Formula	Space group	Theory	Result
iron diboride	Pnma	r2SCAN meta-GGA	least direct gap in r2SCAN, from whose bands the model starts 0.78 eV
Hf4ZrC5	I4/m	Ziman's formula (on r2SCAN's electron-phonon coupling, with PBEsol's spin-orbit correction)	rise of the phonon-limited resistivity with temperature at 300 K in r2SCAN, with any correction for spin-orbit coupling 0.508 % per K
hexagonal lanthanum sesquioxide	P$\bar{3}$m1	Boltzmann equation in r2SCAN	share of the lattice thermal conductivity that is tunnelling between modes at 300 K by the Boltzmann equation in r2SCAN 7.00 %; ratio of the best direction's lattice thermal conductivity to the worst's at 300 K by the Boltzmann equation in r2SCAN 1.02; lattice thermal conductivity in its worst direction at 300 K by the Boltzmann equation in r2SCAN 3.97 W/(m K); mean width of the phonons, as a share of their frequency, at 300 K by the Boltzmann equation in r2SCAN 3.80 %; mean lattice thermal conductivity at 300 K by the Boltzmann equation in r2SCAN 4.03 W/(m K); mean lattice thermal conductivity in r2SCAN at 300 K in grains of 20 nm 2.39 W/(m K)
Y$_{3}$Te$_{4}$	C2/m	r2SCAN+rVV10	net magnetic moment 0.0 μB per atom